Calculated properties

compound & system & theory & remark & shortest Al(adsorbate)–Cu(surface) bond length [angstrom] & max. Al-Cu bond length (adsorbate-substrate) [angstrom] & height above the topmost non-hydrogen atom of the adsorbate-free surface [angstrom] \\
\hline
clean Cu(111) surface & Al atom (bonded to 9 Cu of the surface) of the adsorbed product of the step AlMe* → Al* + Me* (earlier: AlMe3 monomer dissociates at its bond to Me, then the fragment gives Me to the face), surface coverage 1.14 nm⁻² & r2SCAN+rVV10 & the product may have lower forms & 2.48 & 2.67 & 0.2 \\